## SnPbAs₂ (No. 160)
r²SCAN+rVV10 results
volume: 25.0 Å³/atom

## ordered Zn₀.₆Cd₀.₂Hg₀.₂Se₀.₂Te₀.₈ (No. 6), -1.5% strain applied along the [010] axis
r2SCAN meta-GGA results
longest Hg bond length in the first coordination shell: 2.806 Å
⟨ε_⊥⟩: 0.465 %